formula; space group; theory; result
C16H24CaN6O10S4; P-1, no. 2; r2SCAN+rVV10; "nearest neighbours (O–H) 0.97 Å; nearest neighbours (N–H) 1.01 Å; nearest neighbours (C–H) 1.08 Å; nearest neighbours (C–N) 1.29 Å; nearest neighbours (C–C) 1.39 Å; nearest neighbours (O–S) 1.46 Å"
La2Ag2Al3; C2/m; DFT (r2SCAN); volume 22.7 Å³ per atom
Cs2CuCl4; Pnma; r2SCAN+U+rVV10; computed band gap 1.21 eV
zinc aluminum chromium sulfide (ZnAlCr4S8); F-43m, no. 216; DFT (r2SCAN); "elastic constant (C11) 137 GPa; elastic constant (C12) 66.9 GPa; elastic constant (C44) 52.6 GPa"